First-principles data

| compound | theory | remark | activation barrier from the separately adsorbed reactants [eV] |
|---|---|---|---|
| surface reaction CHC(C)O* + O* ⟶ CC(C)O* + OH* on the Ru(101̄5) slab | optB88-vdW//rev-vdW-DF2 | the same calculation in rev-vdW-DF2 missed its lab check | 1.76 |